According to r²SCAN+U, CuO6Pt2Sr (Cmmm, no. 65) (temperature: 300) (remark: without scattering by spins) has a largest principal value of the r2SCAN+U BTE lattice thermal conductivity tensor at room temperature of 50.93 W/mK, a directionally averaged isotopically pure lattice thermal conductivity κ_lat at room temperature from the Boltzmann transport equation with r²SCAN+U of 35.06 W/mK, a BTE-calculated LTC along the a axis at room temperature using r2SCAN+U of 29.36 W/mK, a r2SCAN+U phonon thermal conductivity in the b direction at room temperature from the Boltzmann transport equation of 23.10 W/mK and a lattice thermal conductivity along the c axis at room temperature (BTE, r2SCAN+U) of 50.93 W/mK.